Computed values

With r2SCAN on r2SCAN+rVV10 geometries, we obtain for an Al atom (bonded to 3 Br, and to 3 O of the surface) of intact adsorbed AlBr3 on hydroxylated alpha-phase Al₂O₃ (0001) with 15.3 × 10¹⁴ bridging OH groups per cm² (surface coverage 0.73 nm⁻²) an initial-state Bader charge of Al (no core hole) of 2.42 e, a Bader charge on Al in the core-hole state, including the charge of the hole of 2.42 e and a ΔN_Bader of the adsorbate (core-hole state minus ground state, overestimates charge transfer) of 0.28.